Simulation summary

Task: estimate the r2SCAN+rVV10 result for a shorted capacitor of tetragonal (P42/nmc) HfO2 (100) between O-ended IrO2(100) electrodes (8 cation planes thick, clamped to the polar phase's lattice, pseudocubic indices, fourfold axis in the plane along the polar phase's long axis, rutile IrO2 strained to fit the film, abrupt single-domain model, at the wider of its two interfaces) (remark: not checked against measurements; the electrode is strained by up to 5.1%; the film didn't stay uniform, so its phase and any polarization are only the starting ones; an electrode reconstructed; the film reconstructed here).
Answer: density of atomic contacts across the interface between film-side O and electrode-side Ir 7.6 per nm², minimum d(O–Ir) across the interface (film O, electrode Ir) 1.95 Å, average O(film)–Ir(electrode) bond length 1.99 Å, density of atomic contacts across the interface between film-side Hf and electrode-side O 10.2 per nm², minimum d(Hf–O) across the interface (film Hf, electrode O) 2.04 Å and average Hf(film)–O(electrode) bond length 2.26 Å